Crystal	Symmetry	System	Method	Remark	Result
L12 Al3Zr(111) with one adsorbed C atom per cell	-	116 Å² surface cell	r2SCAN + Boltzmann transport	this method missed its lab check on pure metals; a wider cell would probably scatter more	surface diffuseness 1 − p (0 = fully specular) 0.619; excess resistivity × film thickness per surface, thick-film limit 10.86 μΩ cm nm; σd (diffuse scattering, per defect) 14.7 Å²; defect-induced increase in the resistivity-thickness product, scaled to a defect density of 1 nm⁻² 2.58 μΩ cm nm
niobium–tin neutral-atom pair in isolation	-	zero of energy at infinitely separated atoms, lowest electronic state obtained	scalar-relativistic Hartree-Fock	not checked against measurements	energy relative to the separated atoms at R = 2.4 Å 0.348 eV
aluminum arsenide AlAs	F-43m	tensile loading in the [100] direction, uniaxial stress state	PBEsol	-	tensile stress (true) at 15% extension 13.2 GPa; tensile stress (true) at 17.5% extension 15.4 GPa; tensile stress (true) at 20% extension 17.5 GPa; tensile stress (true) at 22.5% extension 19.4 GPa; tensile stress (true) at 25% extension 20.8 GPa; tensile stress (true) at 27.5% extension 21.8 GPa
step Si3H8* + I* → SiH3SiH2SiH2* + HI* on the Si-terminated (112) facet of the tetragonal phase of MoSi2	-	-	harmonic transition-state theory on optB88-vdW//rev-vdW-DF2	the same calculation in rev-vdW-DF2 missed its lab check on barriers	log10 of the forward rate constant in site⁻¹ s⁻¹ at 200 °C and unit coverages 0.2; log10 of the forward rate constant in site⁻¹ s⁻¹ at 300 °C and unit coverages 2.3; log10 of the forward rate constant in site⁻¹ s⁻¹ at 400 °C and unit coverages 3.8; log10 kb (s⁻¹ per site, unit coverages) at 300 °C 8.0
a free-standing (001) film of 6 cation layers cut from brookite (Pbca) TiO2	-	indexed on a 9.2 × 5.4 × 5.1 Å cell, with 7 H2O taken up on each face per 50 Å² cell	r2SCAN+rVV10	the same calculation in HSE06 missed its lab check; some molecules are loosely bound and turn easily; sensitive to the arrangement of H; the k-mesh can miss a band edge	ionisation energy from the bulk band edge (mean of both faces) 6.86 eV
OH-terminated amorphous SiO2 (4.1 OH nm⁻²)	-	band of the symmetric C-H stretch of CH3 bonded to N (3 modes per cell) at the reacting site before the step O-H* + O-Hf(NEtMe)3* → (O)2Hf(NEtMe)2* + HNEtMe (earlier: Hf(NEtMe)4 binds at O-H and loses NEtMe as HNEtMe), A_cell = 1.5 nm²	PBEsol	such values missed their lab check in r2SCAN+rVV10; one small patch, and a learned potential made the glass	intensity-weighted ⟨ν̃_harm⟩ 2879 cm^-1
AlH(N(CH3)3) adsorbate on Ir(111)	-	-	RPBE//rev-vdW-DF2	the same calculation in rev-vdW-DF2 missed its lab check; a bond is so stretched that an adsorbate may be little more than its pieces	formation energy taking Al(s), CH4(g), NH3(g) and H2(g) as the reference states 0.65 eV
H-terminated Ge(110)	-	reaction SiH2Cl2(g) + H* → SiH2Cl* + HCl(g) (exchange with a surface group; the two bonds swap partners) at a surface Ge atom, lateral cell area of 1.36 nm²	transition-state theory on r2SCAN+rVV10	not checked against measurements	log10 of the reaction rate per free site in s⁻¹ from the gas at 1 Torr and 300 °C -14.6; log10 of the reaction rate per free site in s⁻¹ from the gas at 1 Torr and 400 °C -12.1; log10 of the reaction rate per free site in s⁻¹ from the gas at 1 Torr and 500 °C -10.2; log10(k/s⁻¹) from the adsorbed state at 300 °C -5.8; log10(k/s⁻¹) from the adsorbed state at 400 °C -3.0; log10(k/s⁻¹) from the adsorbed state at 500 °C -1.0
gas-phase dissociation GaH2(OMe) → GaH2 + OCH3	-	-	CCSD(T)//ωB97X-D3(BJ)	not checked against measurements	BDE at 0 K 4.13 eV
h-BN-like AlN with 33.3% Sc substitution on the cation sublattice, layers constrained to be planar	-	fully relaxed, single Al32Sc16N48 SQS	PBEsol	-	a-axis length 3.434 Å; lattice parameter c 4.270 Å
β-Si3N4	P63/m	Ge_Si–Vac_Si, charge -1, spin 1/2, about C1 symmetry, nucleus: Si with 4 N at 1.69 to 1.74 Å, 1.69 Å from the atom with the most spin	PBEsol on HSE06 geometries	the isotropic part lacks core polarization	isotropic hyperfine interaction with the ²⁹Si nucleus 17.3 MHz; ²⁹Si anisotropic HFCC A_aniso (A∥ = A_iso + 2A_aniso) -2.07 MHz
low-density non-crystalline InGaZnO4 (mass density 5.53 g/cm³)	-	O atom (neighbours In at 2.04 Å (which has 5 O), In at 2.10 Å (5 O), In at 2.15 Å (6 O); 3.01 Å from the defect) at an O vacancy holding one H (charge 0; as H on metal; the missing O was bonded to 1 In and 2 Zn; nearest metals Zn at 1.3 Å, Zn at 2.1 Å, In at 2.1 Å, Ga at 3.1 Å and Zn at 3.7 Å)	r²SCAN	not checked against measurements; a learned potential made the glass; it may ionize in a larger cell; this form is never the stable one in HSE06	¹⁷O isotropic hyperfine coupling constant -53.7 MHz; principal value of A(¹⁷O) with the smallest magnitude -40.1 MHz; ¹⁷O hyperfine principal value (intermediate in magnitude) -40.5 MHz; principal ¹⁷O hyperfine coupling constant of largest magnitude -80.5 MHz
gas-phase dissociative electron attachment e⁻ + RuCpMe(CO)2 → RuCp(CO)2 + CH3⁻	-	-	PBE0-D3(BJ)//ωB97X-D3(BJ)	not checked against measurements	thermochemical threshold at 0 K 2.34 eV
hydrogenated amorphous silicon carbonitride (SiCN:H) with 39% H (modelled as Si36N22C28H54)	-	reaction Si-H + H2S → Si-SH + H2 of one molecule with one Si-H bond, at one 1.5 Å bond picked as typical, with the attacked Si bonded to 1 H, 1 N and 2 C, and the leaving H to 1 Si, at the transition state	r2SCAN+rVV10	the glass is a bond-switching model	imaginary frequency (rest of the glass fixed) 737 cm^-1; Si–H distance for the scissile bond (attacked to departing atom) 1.71 Å; separation between the Si under attack and the incoming molecule's S 2.89 Å; r(S_mol···H_transferred) 1.61 Å; distance between the leaving H and the transferred H 1.00 Å
wurtzite CoO(0001) with 5.7 bridging OH per nm² (a model of native cobalt oxide)	-	reaction Ru(EtCp)2 → C14H17Ru* + H* (by C-H scission, and then H2O leaves to the gas; Ru(EtCp)2 = bis(ethylcyclopentadienyl)ruthenium) at a full inhibitor layer of acetylacetone (enol) (bound by Hacac + OH* → C5H7O2* + H2O; 2.8 per nm²), slab cell with a surface area of 1.40 nm²	r2SCAN+rVV10	not checked against measurements; from a constrained structure, not a true saddle; other bonds change too; the highest top is that of the by-product's leaving; the true top may be higher	ETS relative to the separated reactants 2.59 eV; ΔE‡ (from the adsorbed state) 3.40 eV; energy of an earlier top, at which the bonds change (relative to the separated reactants) 1.69 eV
oP10-CrB4	-	r2SCAN-optimized geometry with lattice parameters c < a < b	HSE06 + Boltzmann transport with a constant mean free path	the same calculation in r2SCAN missed its lab check; so anisotropic that a polycrystal's value can lie far from the mean	low-field ordinary Hall constant at 295 K for a field applied along the a direction (positive if hole-like) 6.02 ×10⁻¹⁰ m³/C; ordinary RH at 295 K (H ∥ b, low-field limit, negative if electron-like) -84.9 ×10⁻¹⁰ m³/C; ordinary part of the weak-field Hall coefficient at 295 K for H//c (RH < 0 if electron-like) 21.8 ×10⁻¹⁰ m³/C; directionally averaged low-field Hall coefficient R0 at T = 295 K -19.0 ×10⁻¹⁰ m³/C